| Compound | Symmetry | System | Theory | Remark | Result |
|---|---|---|---|---|---|
| surface reaction AlH₂I* → AlHI* + H* over θ-CuAl₂(101) (Al/Cu termination) | - | - | r2SCAN+rVV10//rev-vdW-DF2 | this method puts whole depositions too far uphill | Δ_rE for separately adsorbed species -0.29 eV |
| substrate-free Hf₀.₅Zr₀.₅O₂ film 6 cation layers thick, cut parallel to the (101) plane of the tetragonal P42/nmc crystal | - | indexed on a 3.6 × 3.6 × 5.2 Å cell, Hf and Zr in alternate planes, 1×2 cell, bare, doped with 1 Si for Hf per 90 Å² cell, dopants in the middle layers | r2SCAN on r2SCAN+rVV10 geometries | not checked against measurements; its sign can depend on which middle layer the dopants took | vacuum-level offset relative to its undoped value (high-E_vac face minus low-E_vac face, labelled prior to doping) -0.03 eV |
| 4H-silicon carbide | - | La_C, 4H host, La at a hexagonal C site (off-site relaxed), charge +2, 1 unpaired electron, without free-carrier scattering, 1e20 defects per cm³, averaged over all directions | HSE06 (partly with r2SCAN force constants) + T-matrix and Boltzmann transport | the same calculation in r2SCAN missed its lab check on dopants that give free carriers; the defect's scattering is probably a little low; leaves out scattering by the defect's spin or reorientation; from a small supercell, whose images affect the defect strongly | 200 K lattice thermal conductivity 166 W/(m·K); 400 K lattice thermal conductivity 96.1 W/(m·K); 600 K lattice thermal conductivity 73.0 W/(m·K) |
| vitreous GeSe₂ | - | reaction Se-Se + CH3OH → Se-OCH3 + H-Se of one molecule with one Se-Se bond, at one 2.38 Å bond picked for a low transition state, with the attacked Se bonded to 1 Ge and 1 Se, and the leaving Se to 1 Ge and 1 Se at an angle of 96° to the bond | transition-state theory on r2SCAN+rVV10 | not checked against measurements; a learned potential made the glass; may be several orders of magnitude too high; a higher saddle may lie on the way; no tunnelling or back reaction | log10 of the reaction rate constant k in s⁻¹ at 25 °C, starting from the molecular precursor state beside the bond -20.1 |
| SiO₂ on the (0001) and (000-1) surfaces of 4H-SiC | - | Si atom (bonded to 4 C at 1.78 to 1.93 Å; 2.3 Å from the defect's centre; 4.4 Å into the 4H-SiC from the interface at the Si face (0001) of 4H-SiC) at a Si vacancy (charge -2; 5.8 Å into the 4H-SiC from the interface at the Si face (0001) of 4H-SiC) in a stack | r2SCAN ΔSCF on HSE06 geometries | atoms' shifts narrowly missed their lab check; one small model of the interface; the frozen core made Si's shifts 12% too large in test molecules | Si 2p BE shift (reference: mean peak position inside defect-free 4H-SiC) -0.78 eV |
| an N dangling bond (backed by two Si and one Ga) near the interface of Si3N4 on the polar faces of Al0.25Ga0.75N | - | 1.5 Å into the amorphous Si3N4 from interface 1, the metal face, (0001), of Al0.25Ga0.75N against Si3N4, total charge 0, reaction: N-H → bare N + H on a nearby anion | DFT (r2SCAN) | one path at one site in one model; not checked against measurements | forward reaction barrier 0.35 eV; reverse activation energy 0.25 eV; reaction energy, ΔE 0.10 eV |
| H₂(ad) → 2 H(ad) on the hfac-precovered Ir(211) surface, 2.2 hfac per nm² | - | 1.82 nm² cell, hfac: hexafluoroacetylacetonate | optB88-vdW//rev-vdW-DF2 | the same calculation in rev-vdW-DF2 missed its lab check on clean surfaces' barriers; the saddle is mainly another motion than the bond's breaking; the clean surface's value is doubtful; the clean surface's cell may differ in width | ΔΔE_TS (covered − clean, each vs. gas phase) -0.27 eV |
| SiO₂ (α-cristobalite) (101) having 4.9 F per nm², with HF added at 1.2 per nm² | - | recoil ejection of H2O from the surface, 0 K, 1.63 nm² cell, kick of H₂O as one unit along the outward surface normal, not covalently bound, O 0.46 Å beneath the topmost atom | r2SCAN+rVV10 on r2SCAN geometries | not checked against measurements | energy to remove a neutral H₂O fragment to infinity without any relaxation 0.36 eV |
| amorphous Ga-Zn-O with Ga:Zn = 2:1 | - | Zn atom (neighbours O at 1.96, 1.99 and 2.36 Å; nearest metal Zn at 2.86 Å; 1.81 Å from the defect) with the most spin in its sphere at an O vacancy (charge +1; the missing O was bonded to 2 Ga and 2 Zn; nearest metals Zn at 1.8 Å, Zn at 1.8 Å, Ga at 2.1 Å, Ga at 2.4 Å and Ga at 3.5 Å) | HSE06 on r2SCAN geometries | a learned potential made the glass; this form is never the stable one in HSE06 | s-orbital spin population in the atom's PAW sphere 0.107 electrons; p contribution to the atom's net spin in its projector augmented-wave (PAW) sphere 0.055 electrons; l = 2 spin population in the atom's PAW augmentation sphere 0.007 electrons |
| dimerized Si(100)-(2×1) with one terminal Si-Cl bond per dimer atom | - | etch step (*Si)2(*SiCl)SiCl + ClF(g) → (*Si)2SiClF + *SiCl2 (ClF breaking the Si-Si dimer bond), simulation box with 1.18 nm² in-plane area | RPBE//r2SCAN+rVV10 | not checked against measurements; the molecule's second half may instead land elsewhere or escape | energy of the product state with respect to the non-interacting reactants -2.33 eV |
| MgZnO₂, Pmc2₁ phase, with 12.5% of Mg replaced by Ce (2.6 × 10^21 cm^-3) | - | ordered alloy, periodically repeated neutral dopants, lattice constants fixed at the undoped r2SCAN values, no SOC | TASK on r2SCAN geometries | the same calculation in HSE06 missed its lab check; the Fermi level is uncertain | E_F relative to the VB edge 5.019 eV; blue shift of the absorption edge 1.260 eV |
| zinc oxide (ZnO) | - | Ag_Zn–Al_Zn complex, charge +1, spin 1/2, about C1 symmetry, nucleus: Al with 4 O at 1.75 to 1.79 Å, part of the defect, 3.46 Å from the atom with the most spin | PBEsol on HSE06 geometries | the isotropic part lacks core polarization | a_iso(²⁷Al) -0.19 MHz; ²⁷Al anisotropic hyperfine constant b (A∥ = a + 2b) 0.24 MHz |
| clean (0001)-oriented ruthenium surface | - | one impact of a neutral 35 eV Ar atom, normally incident on a substrate at 0 K, aimed 0.1 Å off the outermost ruthenium atom, along a line 0.10 Å from top-layer ruthenium and 1.48 Å from ruthenium 2.0 Å beneath the top | r2SCAN molecular dynamics | not checked against measurements; not converged with the k-mesh; one trajectory, not a mean | number of the slab's bonds left broken between the atoms that remain, after relaxing 7; newly formed bond count in the slab among the atoms that remain, after relaxation 3 |
| purple plague (AuAl₂) | Fm3̄m | Pd_Al, Δμ_i ≤ 0 and vacancy E_f ≥ 0 as the only bounds on the rich limits, no limits from other compounds | RPBE on r2SCAN geometries | not checked against measurements | Pd impurity formation energy in the Au-rich limit, referenced to bulk Pd -0.34 eV; Pd impurity formation energy in the Al-rich limit, referenced to bulk Pd 0.29 eV |
| V_O–N complex near the interface of SiO₂ with Si(001), model 3 | - | at a depth of 1.8 Å in amorphous SiO₂ from interface 1 | hybrid DFT (HSE06) | one site in one model; the defect moves or rebonds away from this site; its depth differs with its charge; this method missed its lab check | isotropic Si-29 hyperfine coupling constant of the atom with the largest spin density, charge state 0 -307.8 MHz |
| polar orthorhombic (Pca21) HfO₂ with Nd on 6.25% of the cation sites and compensating vacancies on 1.56% of the O sites | - | epitaxially strained to the (111) plane of the polar phase at 0% biaxial strain, in its own lowest-energy orientation, single Hf₃₀Nd₂O₆₃ SQS | HSE06 on r2SCAN+rVV10 geometries | not checked against measurements; 4f levels left out | calculated band gap (counting any defect levels) 4.94 eV |
| rearranged a-Si₃N₄ + F + NH system | - | one impact of a neutral 50 eV Ar atom, angle of incidence 30° (normal = 0°), 0.63 Å from N 1.0 Å below the top and 1.27 Å from H 0.8 Å below the top, 0 K, depth below the topmost host atom, negative for positions above it | r2SCAN molecular dynamics | one trajectory, not a mean; a learned potential made the glass | nearest-neighbor distance of the projectile at t = 0.8 fs 3.04 angstrom; nearest-neighbor distance of the projectile at t = 5 fs 2.69 angstrom; nearest-neighbor distance of the projectile at t = 9.2 fs 2.48 angstrom; nearest-neighbor distance of the projectile at t = 13.4 fs 2.45 angstrom; nearest-neighbor distance of the projectile at t = 17.7 fs 2.06 angstrom; nearest-neighbor distance of the projectile at t = 22.2 fs 1.61 angstrom |
| ordered Hf₀.₅Zr₀.₅O₂ | Pc | Si_Hf–Si_Hf complex, polar orthorhombic phase, Hf and Zr in alternate (001) planes, charge +1, spin 1/2, about C1 symmetry, nucleus: Zr with 7 O at 2.04 to 2.33 Å, 2.33 Å from the atom with the most spin | hybrid DFT (HSE06) | a lower, rearranged state exists; the isotropic part is numerically unsure by about 3 MHz; the isotropic part lacks core polarization | smallest-magnitude principal value of the ⁹¹Zr hyperfine tensor 6.33 MHz; intermediate-magnitude principal value of the ⁹¹Zr hyperfine tensor 6.87 MHz; ⁹¹Zr principal hyperfine coupling constant of largest magnitude 7.75 MHz |
| a single Cu adatom on Al(111) with Sn in a quarter of its top layer | - | - | transition-state theory on RPBE with r2SCAN+rVV10's prefactor | not checked against measurements; the adatom is metastable, as it's lower once it enters or rearranges the surface; the added element's arrangement is assumed; the prefactor is assumed, and may be tenfold off | atomic exchange rate per path, adatom with surface atom, at 25 °C 2e+06 s⁻¹; atomic exchange rate per path, adatom with surface atom, at 100 °C 3.6e+07 s⁻¹; atomic exchange rate per path, adatom with surface atom, at 250 °C 9.9e+08 s⁻¹; atomic exchange rate per path, adatom with surface atom, at 400 °C 6.3e+09 s⁻¹ |
| Cd-doped wurtzite ZnO with Cd on 25% of cation sites | - | (0001) film, biaxial strain ε = +1%, one Zn₃₆Cd₁₂O₄₈ quasirandom cell, lowest-lying unconstrained +P to −P path found, 48 f.u. | r2SCAN+rVV10 | - | saddle-point volume per cation site 25.77 Å³; saddle-point c/a ratio 1.579; calculated band gap (at the transition state) 0.80 eV |
| clean (0001) facet of α-Al₂O₃ | - | reaction Al* + 3 HCl(g) + en(g) → Al vacancy holding 3 H + AlCl3(en)(g) (en = ethylenediamine) at a top Al atom (originally bonded to 3 O), periodic surface cell, 1.37 nm² in area | rev-vdW-DF2//r2SCAN+rVV10 | not checked against measurements | overall reaction energy, normalized per atom removed -3.09 eV |
| Si(CH₃)₄ + HBr → SiBr(CH₃)₃ + CH₄ (gas-phase protonolysis) | - | - | PW6B95-D3(BJ)//ωB97X-D3(BJ) | the same calculation in ωB97M-V missed its lab check on activation energies | Δ‡H at 298 K (singlet PES, referenced to separated reactants) 130.5 kJ/mol |
| a single Ag adatom on Mo(110) under 3% of biaxial tension | - | - | transition-state theory on PBEsol with r2SCAN+rVV10's prefactor | not checked against measurements | jump rate per path along the easiest diffusion direction at 25 °C 2.4e+08 s⁻¹; jump rate per path along the easiest diffusion direction at 100 °C 1.1e+09 s⁻¹; jump rate per path along the easiest diffusion direction at 250 °C 6.9e+09 s⁻¹; jump rate per path along the easiest diffusion direction at 400 °C 1.9e+10 s⁻¹ |
| monoclinic gallium oxide | - | In_Ga–S_O complex, charge +1, spin 1/2, on the O site with 3 Ga at a mean 1.91 Å and the Ga site with 6 O at a mean 2.00 Å, about C1 symmetry, nucleus: Ga with 4 O at 1.81 to 1.89 Å, 2.88 Å from the atom with the most spin | r2SCAN on HSE06 geometries | this charge is never the stable one; the isotropic part lacks core polarization; in a test radical the isotropic part was over 25% off the all-electron value | ⁶⁹Ga isotropic hyperfine coupling -42.2 MHz; Ga-69 dipolar hyperfine constant A_dip (A∥ = A_iso + 2A_dip) -1.25 MHz |
| Re_2/GaN(101̄0) (clean surface) | - | - | r2SCAN+rVV10 | this method missed its lab check; reactions weren't searched for, so a lower one may exist | energy of a surface-bond-breaking form relative to the ground-state intact form -0.06 eV |
| bare Co(0001) | - | ordered monolayer of the phosphonic acid C10H6F17O3P (R-PO(OH)2 → RPO3H* + ½ H2, R = 1H,1H,2H,2H-perfluorodecyl), 3.17 molecules per nm², 1 per cell | BEEF-vdW on rev-vdW-DF2 geometries | this kind of calculation missed its lab check; such changes were mostly too negative | Φ_coated − Φ_uncoated 0.18 eV |
| gaseous RuO(CH3CH(CH3)O)F3 | - | - | ωB97X-D3(BJ) | - | permanent dipole moment 4.13 D |
| the reaction CH2N* → HCN* + H* on Pt(111) | - | - | r2SCAN+rVV10//rev-vdW-DF2 | not checked against measurements | Δ_rE for separately adsorbed species 0.23 eV |
| cubic yttrium oxide | Ia3̄ | V_Y–Hᵢ complex, charge -2, C1 symmetry, local vibrational mode: the highest of 3 found about its light atoms, mainly a stretch of O-H | DFT (r2SCAN) | the neighbours' giving way would lower it by roughly 1% | single-mode anharmonic fundamental ν_01 3391 cm-1; first overtone ν_02 (anharmonic) 6583 cm-1; anharmonic fundamental ν_01 after H → D isotopic substitution 2507 cm-1; frequency ratio r = ω_H/ω_D including anharmonicity 1.352; relative anharmonic shift from the harmonic wavenumber -5.3 % |
| a-In–Ga–Zn–O with cation ratio In:Ga:Zn = 3:2:1 | - | 102 O atoms, non-defective cell, melt-quench realization 8 | HSE06 on r2SCAN geometries | such values missed their lab check; a learned potential made the glass | mean absolute ¹⁷O quadrupolar coupling constant C_Q over all sites 3.89 MHz; average absolute nuclear quadrupole coupling constant (C_Q) of ¹⁷O for the 51 sites with 3-fold metal coordination 5.07 MHz; average absolute nuclear quadrupole coupling constant (C_Q) of ¹⁷O for the 51 sites with 4-fold metal coordination 2.71 MHz |
| polar orthorhombic (Pca21) ZrO2 with La on 6.25% of the cation sites and Nb on 6.25% of the cation sites | - | (001) film at -2% biaxial strain, one quasi-random Zr28La2Nb2O64 cell, uniform polarization reversal with oxygen crossing the cation planes, through Pbcm | DFT (r2SCAN) | the same calculation in r2SCAN+rVV10 missed its lab check; real films switch at far lower fields | homogeneous-switching coercive field from the path's steepest slope, forward 13.4 MV/cm; E_c (intrinsic, max. path slope, backward) 12.2 MV/cm |
| reaction Ni(iPr-amd)2(g) + Al(CH3)3(g) → NiAl(s) + 2 CH3CH(CH3)NC(CH3)NC(CH3)CH3(g) + 3/2 C2H4(g) + 5/2 H2(g) | - | iPr-amd: N,N'-diisopropylacetamidinate | optB88-vdW//rev-vdW-DF2 | this method missed its lab check, putting depositions too far uphill | ΔE_el for the reaction 1.22 eV; reaction free energy at 200 °C with each gas at 1 bar -1.96 eV; reaction free energy at 300 °C with each gas at 1 bar -2.50 eV; reaction free energy at 400 °C with each gas at 1 bar -3.05 eV |